PBEsol on r²SCAN geometries gives the model's 5 W atoms bonded to seven W and two O in the electrode in a stack of sandwich of non-crystalline Al$_2$O$_3$ between tungsten (110) slabs enriched in oxygen by 6.2 atoms per nm² (remark: atoms' shifts narrowly missed their lab check; one small model of the interface; the stack has a lower, rebuilt form) an average W 4f core-level shift in the initial-state approximation, relative to the mean binding energy inside the electrode of 0.35 eV, a lowest W 4f binding energy shift in the initial-state approximation, relative to the average binding energy in the electrode interior of 0.27 eV and a maximum initial-state W 4f binding energy minus the mean value inside the electrode of 0.41 eV.
PBEsol on r²SCAN geometries predicts that the model's 4 W atoms bonded to eight W and one O in the electrode in a stack of a-HfO$_2$ with W(110) top and bottom electrodes (remark: atoms' shifts narrowly missed their lab check; one small model of the interface; the stack has a lower, rebuilt form) has an average W 4f core-level shift in the initial-state approximation, relative to the mean binding energy inside the electrode of 0.18 eV, a lowest W 4f binding energy shift in the initial-state approximation, relative to the average binding energy in the electrode interior of 0.04 eV and a maximum initial-state W 4f binding energy minus the mean value inside the electrode of 0.36 eV.